Simulation summary

Formula, Space group, Case, Functional, Remark, Conduction-band effective mass [mₑ], measured
PbHg2SeTe2, Imm2, -, DFT (r2SCAN), -, 0.22, -
Bi4O4Cl3Br, Amm2, "biaxial ε_∥ = +3%, (001) plane", vdW-DF2, -, 0.41, -
Sr2BiTaO6, Pmm2, -, r2SCAN+rVV10, -, 2.48, -
In2GaAlAs3P, Cm, "biaxial ε_∥ = -1.2%, (001) plane", DFT (PBEsol), -, 0.04, -
InAl3N4, Cm, -0.5% uniaxial strain along [001], DFT (PBEsol), -, 0.24, -
Sc2O2Se, I4/mmm, pressure: 15 GPa, DFT (PBEsol), -, 3.64, -
BaCaTi2O6, Amm2, on the lattice of BaSrTi2O6, DFT (r2SCAN), -, 0.76, -
Sn4Hf3GeN8, Pm, "biaxial ε_∥ = -0.5%, (100) plane", DFT (PBE), -, 0.43, -
β-quartz SiO2, -, +1.5% uniaxial strain parallel to [1-100], DFT (r2SCAN), -, 0.52, "SiO2 (amorphous): electron mass = 0.5 m_e (film, tunnelling effective mass, thermally grown thin oxide, Fowler-Nordheim tunnelling)"
Zn3WN4, Pmc21, -, GLLB-SC, -, 0.94, -
Hf3Zr2S10, -, "nanosheet, uniaxial strain of +1% parallel to the shortest primitive vector", DFT (PBEsol), doubtful, 0.48, -
NaY2FeO6, R-3, +3% uniaxial strain along [0001], DFT-LDA, -, 1.59, -